DFT results

HISS gives W on Hf's site in HfO2 in Pca21 (net spin 0 μB at charge +2 and 1 μB at charge +1) (remark: such values missed their lab check) a photoluminescence linewidth at 0 K for recombination of a conduction-band electron with the defect in charge state +2 of 0.55 eV and a luminescence band width at 0 K for capture of a hole by the defect with charge +1 of 0.53 eV.

rev-vdW-DF2//r2SCAN+rVV10 gives the etch step (*O)SiF3 + HF(g) + NH3(g) → *OH + NH3(g) + SiF4(g) (HF breaking the last Si-O back bond, with NH3 as the proton's relay; once the site has reacted with 2 HF) on (101) face of α-cristobalite SiO2 carrying 4.9 NH2 per nm² (simulation cell of 1.63 nm²) (remark: not checked against measurements; the surface is metastable, as it has a lower form) a coadsorption energy E_coads of both reactant molecules (negative = bound) of -1.26 eV, an energy of the separated products relative to the separated reactants of 0.26 eV, an overall reaction energy at the best site identified (reactants and products both separated) of -0.08 eV and a final-state energy relative to the separated reactants (products still adsorbed) of -0.86 eV.